DFT results

We ran rev-vdW-DF2 on a neutral Se vacancy (site 2 of 4) in a sheet of BiSb3Se4Te2 (20-atom cell, from the pure elements) (remark: doubtful: it includes the strain energy of another functional's geometry) and found that its defect formation energy is 1.31 eV.
We ran PBE on iron at the nickel position (Fe_Ni) (site 2 of 2) in Ni₄AgZn₅ in P4/mmm, No. 123 (12.5% Fe) and found that its lattice constant a is 2.752 Å, its lattice constant c is 17.16 Å, its mean distance from the doped site to its 12 nearest neighbours is 2.619 Å and its change in volume per atom is 0.533 %.
When TaNb3O10 in Pm is calculated with r2SCAN (remark: doubtful), the mean distance to the nearest neighbour is 1.851 Å.
When ordered CdS₀.₅Se₀.₅ in P3m1, No. 156 is calculated with HSE06, the theoretical widest gap near the Fermi level is 1.847 eV and the theoretical gap between filled and empty levels is 1.847 eV.
When wurtzite aluminium phosphide is calculated with HSE06@PBE, the theoretical smallest direct gap is 3.228 eV. Experiment gives AlP (zincblende, F-43m) a smallest direct gap of 3.62 eV (298 K).
We ran MACE-MPA-0 (machine-learned potential) on the (010) surface of orthorhombic MgGeN2 in Pna21 (13.3 Å film) and found that its surface energy is 1.81 J/m2.
When Mg₂Zn₂Cd₂SSe₅ in P3m1, No. 156 is calculated with PET-OMAD-S (machine-learned potential), the elastic constant C44 is 13.95 GPa, the highest zone-centre vibration of the computed cell is 315.2 cm⁻¹ and the energy of mixing from Mg2Zn4SSe5 and Mg2Cd4SSe5 in the P3m1 structure is 18.12 meV/atom.
When SnGeSi in P3m1 is calculated with optB86b-vdW, the density of states within about 0.2 eV of the Fermi level is 0.051 states/eV per atom.